When Pd25V5Te8 [I4/m] is calculated with GGA-PBEsol, the crystal density is 9.14 g cm⁻³, the energy above the lowest-energy combination of other phases is 87 meV per atom and the N(EF) is 0.54 per eV per atom.